First-principles data

r2SCAN+U gives ZnV<sub>3</sub>O<sub>8</sub> in #12 a bulk modulus of 119 GPa.

r2SCAN+rVV10 gives Bi<sub>15</sub>MoAs<sub>8</sub>S<sub>12</sub> in #156 a bulk modulus of 45 GPa.

DFT-r2SCAN predicts that MnAl<sub>2</sub>B in #47 has a bulk modulus of 105 GPa.

DFT-r2SCAN predicts that Ni<sub>3</sub>GeN in #221 has a bulk modulus of 201 GPa.

DFT-r2SCAN gives Sc4CO3 in C2/m a bulk modulus of 182 GPa.

DFT-r2SCAN predicts that Ir3Al3Ge4 in Im-3m has a bulk modulus of 154 GPa.

r2SCAN+rVV10 predicts that SbSeS<sub>5</sub> in #1 has a bulk modulus of 9 GPa.

r2SCAN+rVV10 gives NaSr5Ca2MnMo7O32 in P-4 a bulk modulus of 74 GPa.

DFT-r2SCAN gives YScGa<sub>4</sub> in #44 a bulk modulus of 85 GPa.

r2SCAN+rVV10 predicts that LiCu<sub>4</sub>Mg<sub>9</sub>BeGa<sub>5</sub>Te<sub>20</sub> in #82 has a bulk modulus of 45 GPa.

DFT-r2SCAN predicts that PtIn in C2/m has a bulk modulus of 138 GPa.

r2SCAN+rVV10 gives InNbMoO<sub>7</sub> in #11 a bulk modulus of 104 GPa.

DFT-r2SCAN gives MgNi<sub>2</sub>Bi in #225 a bulk modulus of 103 GPa.

DFT-r2SCAN gives Y<sub>3</sub>CuO<sub>6</sub> in #2 a bulk modulus of 151 GPa.

DFT-PBEsol predicts that hexagonal perovskite Ba<sub>3</sub>Fe<sub>2</sub>TeO<sub>9</sub> has a bulk modulus of 126 GPa.

r2SCAN+rVV10 predicts that Cs<sub>2</sub>Th<sub>2</sub>Se<sub>5</sub> in #36 has a bulk modulus of 28 GPa.

DFT-r2SCAN gives PdTaO4 in Cmmm, no. 65 a bulk modulus of 186 GPa.

DFT-r2SCAN predicts that RhPbBi in #69 has a bulk modulus of 93 GPa.

DFT-r2SCAN gives ZnHf<sub>4</sub>N<sub>3</sub> in #194 a bulk modulus of 198 GPa.

DFT-r2SCAN gives Pt<sub>8</sub>Ag<sub>14</sub>F in #10 a bulk modulus of 141 GPa.

r2SCAN+rVV10 gives Y<sub>2</sub>GaS in #63 a bulk modulus of 86 GPa.

DFT-r2SCAN gives CoIrSi in #62 a bulk modulus of 251 GPa.

r2SCAN+U predicts that Y<sub>6</sub>GeV<sub>5</sub>O<sub>24</sub> in #119 has a bulk modulus of 139 GPa.

DFT-r2SCAN predicts that Sc<sub>5</sub>Hg<sub>2</sub>B<sub>8</sub> in #71 has a bulk modulus of 139 GPa.